Cs$_2$Pt$_4$Ge$_3$Si in Amm2, No. 38 / r2SCAN meta-GGA / ρ 8.21 g/cm³ / formation energy with respect to competing phases 23 meV per atom / atomization energy per atom 4.57 eV atom⁻¹ / N(E$_F$) 0.24 per eV per atom
Zr$_6$CuAu$_2$ in Fmmm, No. 69 / r2SCAN meta-GGA / ρ 8.99 g/cm³ / formation energy with respect to competing phases 20 meV per atom / atomization energy per atom 5.32 eV atom⁻¹ / N(E$_F$) 0.48 per eV per atom
Ni(NO3)2 in R-3 / r2SCAN+U+rVV10 / ρ 2.89 g/cm³ / formation energy with respect to competing phases 113 meV per atom
GdMg$_{11}$AlSi$_{11}$O$_{36}$ in Pm, No. 6 / r2SCAN meta-GGA / ρ 4.42 g/cm³ / formation energy with respect to competing phases 259 meV per atom / atomization energy per atom 5.86 eV atom⁻¹
CuBe$_5$ in F-43m, No. 216 / MS2 / ρ 3.58 g/cm³ / N(E$_F$) 0.15 per eV per atom
Bi$_3$SbSe$_4$S$_4$ in Cm, No. 8 / vdW-DF-cx / ρ 6.50 g/cm³ / formation energy with respect to competing phases 24 meV per atom
Mg$_{12}$Zn$_3$RhTe$_{16}$ in I-43m, No. 217 / r2SCAN+rVV10 / ρ 4.26 g/cm³ / formation energy with respect to competing phases 80 meV per atom / atomization energy per atom 3.09 eV atom⁻¹
RaSmCdPSe$_2$ in Cmcm, No. 63 / r2SCAN meta-GGA / ρ 6.48 g/cm³ / formation energy with respect to competing phases 16 meV per atom
LaSc$_4$S$_6$ in Cmcm, No. 63 / r2SCAN meta-GGA / ρ 3.88 g/cm³ / formation energy with respect to competing phases 15 meV per atom / atomization energy per atom 5.68 eV atom⁻¹ / N(E$_F$) 0.36 per eV per atom
Mn$_2$SiO$_4$ (manganese orthosilicate) in Pnma, No. 62 / r2SCAN+U / ρ 4.12 g/cm³ / formation energy with respect to competing phases -30 meV per atom; vs lab value: density = 4.1 g/cm³ (293 K)
Bi3FeO7 in P21 / r2SCAN+U+rVV10 / ρ 8.74 g/cm³ / formation energy with respect to competing phases 63 meV per atom
K$_2$ZnZrS$_4$ in Cm, No. 8 / r2SCAN meta-GGA / ρ 3.21 g/cm³ / formation energy with respect to competing phases 24 meV per atom / atomization energy per atom 4.10 eV atom⁻¹
Cs3Sc8S12 in P2/m / r2SCAN meta-GGA / ρ 3.46 g/cm³ / atomization energy per atom 5.09 eV atom⁻¹ / N(E$_F$) 0.296 per eV per atom
KPb$_{12}$MoS$_{14}$ in R-3, No. 148 / r2SCAN+rVV10 / ρ 7.05 g/cm³ / formation energy with respect to competing phases 43 meV per atom / atomization energy per atom 3.79 eV atom⁻¹
SiN (silicon mononitride) in Pbca, No. 61 / r2SCAN meta-GGA / ρ 2.96 g/cm³ / formation energy with respect to competing phases 155 meV per atom / atomization energy per atom 5.70 eV atom⁻¹; vs lab value: SiN (phase not stated): density = 3.17 g/cm³ (silicocyanogen, (Si2N2)x)
Sn$_5$As$_6$ in R-3m, No. 166, non-spin-polarized / r2SCAN meta-GGA / ρ 6.47 g/cm³ / atomization energy per atom 3.06 eV atom⁻¹ / N(E$_F$) 0.257 per eV per atom